{"formula": "CsLaOTe", "sg": "R3m", "xc": "HSE06", "calculated band gap Eg [eV]": 1.5}